[TASK on r²SCAN geometries] Ga-substituted SiGe (F-43m, 3.12% Ga occupancy on the Ge site, 7.3×10²⁰ cm⁻³), ordered alloy supercell, periodic charge-neutral doping, pristine r2SCAN lattice constants, SOC not included (remark: not checked against measurements): energy of the conduction valley at L relative to the band edge (undoped host) = 0.541 eV, change on doping in the energy of the conduction valley at L relative to the band edge = 0.013 eV
[HSE06 on r²SCAN geometries] SiGe:Bi (F-43m, [Bi] = 1.5×10²¹ cm⁻³, 6.25% of the Si sublattice), ordered alloy supercell, periodic charge-neutral doping, pristine r2SCAN lattice constants, SOC not included (remark: not checked against measurements): energy of the conduction valley at L relative to the band edge (undoped host) = 0.426 eV, change on doping in the energy of the conduction valley at L relative to the band edge = 0.040 eV
[r²SCAN] Sn-substituted SiGe (F-43m, 3.7% Sn occupancy on the Si site, 8.7×10²⁰ cm⁻³), ordered alloy supercell, periodic charge-neutral doping, pristine r2SCAN lattice constants, SOC not included (remark: not checked against measurements): energy of the conduction valley at L relative to the band edge (undoped host) = 0.421 eV, change on doping in the energy of the conduction valley at L relative to the band edge = 0.011 eV
[TASK on r²SCAN geometries] GaAs (F-43m) with C on 1.56% of the Ga sites (3.4×10²⁰ cm⁻³), periodic array of neutral dopants, at the undoped r2SCAN lattice, no spin-orbit coupling (remark: not checked against measurements): energy of the conduction valley at L relative to the band edge (undoped host) = 0.338 eV
[r²SCAN] Bi-substituted SiGe (F-43m, 0.926% Bi occupancy on the Ge site, 2.2×10²⁰ cm⁻³), ordered alloy supercell, periodic charge-neutral doping, pristine r2SCAN lattice constants, SOC not included (remark: not checked against measurements): energy of the conduction valley at L relative to the band edge (undoped host) = 0.421 eV, change on doping in the energy of the conduction valley at L relative to the band edge = 0.019 eV
[TASK on r²SCAN geometries] GaAs (F-43m) with S on 6.25% of the As sites (1.4×10²¹ cm⁻³), periodic array of neutral dopants, at the undoped r2SCAN lattice, no spin-orbit coupling (remark: not checked against measurements): energy of the conduction valley at L relative to the band edge (undoped host) = 0.340 eV, change on doping in the energy of the conduction valley at L relative to the band edge = 0.112 eV
[LAK on r²SCAN geometries] SiGe:N (F-43m, [N] = 1.5×10²¹ cm⁻³, 6.25% of the Si sublattice), ordered alloy supercell, periodic charge-neutral doping, pristine r2SCAN lattice constants, SOC not included (remark: not checked against measurements): energy of the conduction valley at L relative to the band edge (undoped host) = 0.451 eV
[r²SCAN] In-substituted SiGe (F-43m, 0.926% In occupancy on the Si site, 2.2×10²⁰ cm⁻³), ordered alloy supercell, periodic charge-neutral doping, pristine r2SCAN lattice constants, SOC not included (remark: not checked against measurements): energy of the conduction valley at L relative to the band edge (undoped host) = 0.421 eV, change on doping in the energy of the conduction valley at L relative to the band edge = 0.003 eV